First-principles data

formula & space group & system & theory & calculated lowest direct bandgap [eV] \\
\hline
rhombohedral ordered Hg0.2Cd0.8Se0.2Te0.8 & R3m & +1.5% biaxial strain parallel to (0001) & MN15 & 1.486 \\